| formula | symmetry | functional | calculated band gap [eV] |
|---|---|---|---|
| La2PI | No. 166 | HSE06 | 0.00 |